## pyrite-type zinc disulfide, V_Zn[0]
r2SCAN results
change of the net moment by a vacancy: 0.00 μB

## La8Ge5Se in I-4, #82, V_Se[0]
r2SCAN results
change of the net moment by a vacancy: 0.00 μB

## Sr3B2N4 in Pm-3m, neutral N vacancy
r²SCAN+rVV10 results
remark: unsure
change of the net moment by a vacancy: 0.00 μB

## Cu2WTe2Se2 in Fmm2, neutral Cu vacancy
r2SCAN results
change of the net moment by a vacancy: 0.00 μB

## 2H-WS2 in P63/mmc, neutral S vacancy
r2SCAN results
change of the net moment by a vacancy: 0.00 μB

## InAl3P4 in P-43m, #215, V_In[0]
r2SCAN results
change of the net moment by a vacancy: 3 μB

## CaNd3Ru4O12 in Pm, #6, V_O[0]
r2SCAN results
remark: 4f moments left out
change of the net moment by a vacancy: 0.00 μB

## Cs2AgTaTe4 in Fddd, neutral Ag vacancy
r²SCAN+rVV10 results
change of the net moment by a vacancy: 0.00 μB